Computed values

Within ωB97X-D3(BJ), the pre-reaction complex of the gas-phase ligand exchange ZrHCl₃ + AlH₃ → ZrH₂Cl₂ + AlH₂Cl (singlet spin state) is found to have a MBO(H–Al) for the additional bond between reactants 1 and 2 of 0.61 and a Hirshfeld partial charge summed over the first reactant's atoms of -0.13 e.